compound, symmetry, case, functional, result
Ru2 Ta1 Ti1, "P2/m, No. 10", on the lattice of TiTaAl2, DFT (LDA), electronic density of states near the Fermi level (within about 0.2 eV) 1.103 states/eV per atom; average Fermi velocity 3.150 10⁵ m/s
ordered WS0.5Se1.5, "P3m1, No. 156", -, PBE0@PBE, calculated smallest direct gap 2.494 eV
rock-salt TaC, Fm-3m, +2% uniaxial strain along [111], MS2, calculated bandgap energy 0.0 eV
Al1 La2 Mn1 O6, "P4/mmm, No. 123", at 8 GPa, CHGNet 0.3.0 (machine-learned potential), volume 11 Å3/atom